{"formula": "Th3InN", "sg": "Pm-3m", "xc": "DFT (PBEsol)", "rise of pressure for each kelvin at fixed volume and 300 K by PBEsol [MPa/K]": 2.56}
{"formula": "SrCrO4", "sg": "P6222", "xc": "DFT (PBEsol)", "rise of pressure for each kelvin at fixed volume and 300 K by PBEsol [MPa/K]": 1.23}
{"formula": "K3W4O12", "sg": "P4/mmm", "xc": "DFT (PBEsol)", "rise of pressure for each kelvin at fixed volume and 300 K by PBEsol [MPa/K]": 3.11}
{"formula": "HfIrAl", "sg": "Pnma", "xc": "DFT (PBEsol)", "rise of pressure for each kelvin at fixed volume and 300 K by PBEsol [MPa/K]": 3.46}